DFT results

When TlPb4Se5 (space group I4/mmm) is calculated with r2SCAN, from the Fermi surface, the mean plasma frequency is 2.40 eV.